DFT results

According to r²SCAN molecular dynamics, the recoil ejection of F from the surface of clean amorphous InGaZnO4 after addition of HF at 3.4 nm⁻² (F coordinated to 1 In of the surface and sitting 0.90 Å below the top atom, one run after a 6.529 eV kick straight out along the normal, lateral cell area 1.16 nm², 0 K) (remark: the fragment may still share charge with the slab where its flight was stopped; a learned potential made the glass) has a local moment μ_F (within atomic spheres, t = 62.66 fs) of 0.40 μB and a local moment μ_F (within atomic spheres, t = 76.16 fs) of 0.44 μB.